Q: What does RPBE give for NiSi2 [Fm-3m] (fluorite-type structure, in shear on (001) along [110], other stresses relaxed)?
A: The shear stress based on instantaneous area at a shear strain γ of 1.4% is 0.97 GPa, the shear stress based on instantaneous area at a shear strain γ of 3.5% is 2.49 GPa, the shear stress based on instantaneous area at a shear strain γ of 7% is 4.74 GPa, the shear stress based on instantaneous area at a shear strain γ of 10.5% is 6.25 GPa, the shear stress based on instantaneous area at a shear strain γ of 14% is 7.60 GPa and the shear stress based on instantaneous area at a shear strain γ of 17.5% is 9.38 GPa.

Q: What does RPBE give for GeTe [R3m] (polar rhombohedral structure, in shear on (11-20) along [-1101], other stresses relaxed) (remark: the structure may change to another form before the highest stress)?
A: The shear stress based on instantaneous area at a shear strain γ of 6.6% is 1.28 GPa, the shear stress based on instantaneous area at a shear strain γ of 7% is 1.33 GPa, the shear stress based on instantaneous area at a shear strain γ of 8.8% is 1.47 GPa, the shear stress based on instantaneous area at a shear strain γ of 10.5% is 1.51 GPa, the shear stress based on instantaneous area at a shear strain γ of 12.2% is 1.45 GPa and the shear stress based on instantaneous area at a shear strain γ of 14% is 1.13 GPa.

Q: What does DFT (r2SCAN) give for CoSi$_{2}$ [Fm-3m] (CaF2-type, under pure shear stress on (111) along [1-10])?
A: The shear stress based on instantaneous area at a shear strain γ of 1.4% is 0.86 GPa, the shear stress based on instantaneous area at a shear strain γ of 3.5% is 2.16 GPa, the shear stress based on instantaneous area at a shear strain γ of 7% is 4.23 GPa and the shear stress based on instantaneous area at a shear strain γ of 10.5% is 5.93 GPa.

Task: estimate the DFT (PBEsol) result for TaC [Fm-3m] (sheared along [11-2] on (111), cell otherwise free to relax) (remark: past the first instability in r2SCAN).
Answer: shear stress based on instantaneous area at a shear strain γ of 35% 55.4 GPa, shear stress based on instantaneous area at a shear strain γ of 38.5% 58.1 GPa, shear stress based on instantaneous area at a shear strain γ of 42% 59.8 GPa, shear stress based on instantaneous area at a shear strain γ of 45.5% 60.8 GPa, shear stress based on instantaneous area at a shear strain γ of 49% 61.0 GPa and shear stress based on instantaneous area at a shear strain γ of 52.5% 60.1 GPa

Task: estimate the RPBE result for PtAl2 [Fm-3m] (fluorite-type structure, in shear on (110) along [1-10], other stresses relaxed) (remark: past the peak, where the crystal may have given way; past the first instability in r2SCAN).
Answer: shear stress based on instantaneous area at a shear strain γ of 43.8% 13.4 GPa

Task: estimate the DFT (r2SCAN) result for RuO$_{2}$ [P4$_{2}$/mnm] (rutile-type lattice, shear plane (110), shear direction [001], with relaxation of all other stresses) (remark: run without spin, though a magnetic state lies lower at the highest stress).
Answer: shear stress based on instantaneous area at a shear strain γ of 21% 24.3 GPa and shear stress based on instantaneous area at a shear strain γ of 24.5% 27.2 GPa

Task: estimate the DFT (r2SCAN) result for Ti2AlC [P63/mmc] (MAX-phase structure, in shear on (0001) along [1-100], other stresses relaxed).
Answer: shear stress based on instantaneous area at a shear strain γ of 1.4% 1.67 GPa, shear stress based on instantaneous area at a shear strain γ of 3.5% 4.08 GPa, shear stress based on instantaneous area at a shear strain γ of 7% 7.58 GPa, shear stress based on instantaneous area at a shear strain γ of 8.8% 8.86 GPa, shear stress based on instantaneous area at a shear strain γ of 10.5% 9.72 GPa and shear stress based on instantaneous area at a shear strain γ of 11.5% 9.87 GPa

Task: estimate the DFT (r2SCAN) result for CuAl2 [I4/mcm] (C16 structure, in shear on (110) along [001], other stresses relaxed) (remark: past the first instability in r2SCAN).
Answer: shear stress based on instantaneous area at a shear strain γ of 24.5% 7.83 GPa

Task: estimate the RPBE result for Ru [Fm-3m] (sheared along [1-10] on (110), cell otherwise free to relax).
Answer: shear stress based on instantaneous area at a shear strain γ of 1.4% 1.62 GPa, shear stress based on instantaneous area at a shear strain γ of 3.5% 4.05 GPa, shear stress based on instantaneous area at a shear strain γ of 7% 8.46 GPa and shear stress based on instantaneous area at a shear strain γ of 10.5% 13.2 GPa

Q: What does DFT (PBEsol) give for SnO2 [P42/mnm] (rutile-type structure, in shear on (110) along [001], other stresses relaxed)?
A: The shear stress based on instantaneous area at a shear strain γ of 21% is 16.4 GPa, the shear stress based on instantaneous area at a shear strain γ of 24.5% is 17.9 GPa, the shear stress based on instantaneous area at a shear strain γ of 28% is 18.6 GPa and the shear stress based on instantaneous area at a shear strain γ of 31.5% is 18.1 GPa.

Q: What does DFT (r2SCAN) give for an ordered substitutional alloy with N occupying 1/16 of the Si sites in Si [Fd-3m] (Si$_{15}$N (R3m), uncharged cell, pure shear stress on (111) along [11-2], other stresses zero) (remark: the structure may change to another form before the highest stress; the cell distorts with no load, and only one orientation of that was followed)?
A: The shear stress based on instantaneous area at a shear strain γ of 16.6% is 3.65 GPa, the shear stress based on instantaneous area at a shear strain γ of 20.1% is 4.38 GPa, the shear stress based on instantaneous area at a shear strain γ of 23.6% is 4.98 GPa, the shear stress based on instantaneous area at a shear strain γ of 27.1% is 5.48 GPa, the shear stress based on instantaneous area at a shear strain γ of 30.6% is 5.82 GPa and the shear stress based on instantaneous area at a shear strain γ of 34.1% is 5.86 GPa.

Task: estimate the DFT (r2SCAN) result for SiO$_{2}$ [P4$_{1}$2$_{1}$2] (α-cristobalite, shear on (011) along [100], other stresses relaxed).
Answer: shear stress based on instantaneous area at a shear strain γ of 1.4% 0.50 GPa, shear stress based on instantaneous area at a shear strain γ of 3.5% 1.24 GPa, shear stress based on instantaneous area at a shear strain γ of 7% 2.46 GPa, shear stress based on instantaneous area at a shear strain γ of 10.5% 3.64 GPa, shear stress based on instantaneous area at a shear strain γ of 14% 4.80 GPa and shear stress based on instantaneous area at a shear strain γ of 17.5% 5.94 GPa